Within r2SCAN+rVV10, Nb2SeS2 (C2/c) is found to have a net magnetic moment of 0.00 μB/atom. Within DFT (r2SCAN), BiGdO₃ (P6₃/mmc) is found to have a net magnetic moment of 0.00 μB/atom. Within DFT (r2SCAN), Ti5Fe2SiC5 (P4/mmm) is found to have a net magnetic moment of 0.00 μB/atom. Al₂ZnSrS₅ (Pna2₁) was studied in DFT (r2SCAN), where its net magnetic moment equals 0.00 μB/atom. Bi (I4/mcm) was studied in r2SCAN+rVV10, where its net magnetic moment equals 0.00 μB/atom. BiZnNa (P6₃mc) was studied in r2SCAN+rVV10, where its net magnetic moment equals 0.00 μB/atom. In₂Sc₂N₃ (P-4m2) was studied in DFT (r2SCAN), where its net magnetic moment equals 0.00 μB/atom. Within DFT (r2SCAN), Re₂CN₃ (P2₁) is found to have a net magnetic moment of 0.00 μB/atom. SnCdSb₂ (P3m1) was studied in r2SCAN+rVV10, where its net magnetic moment equals 0.00 μB/atom. Within DFT (r2SCAN), Hf₇Si (P-6m2) is found to have a net magnetic moment of 0.00 μB/atom. Be₂IrCo (Fm-3m) was studied in DFT (r2SCAN) (remark: the magnetic order is undecided), where its net magnetic moment equals 0.00 μB/atom. Within DFT (r2SCAN), SrErAgSi3 (Fmmm) (remark: 4f moments left out) is found to have a net magnetic moment of 0.00 μB/atom.